Computed values

| formula | space group | case | theory | result |
|---|---|---|---|---|
| TlCuS | P4/nmm | temperature: 900, bands: hse06, carriers: electrons, doping: 19 | strained cells' levels (r2SCAN, without spin-orbit coupling) | electrons' deformation potential 1.6 eV |
| YCu₄Zn | P-6m2 | - | r²SCAN | shear modulus 46 GPa; Young's modulus 123 GPa |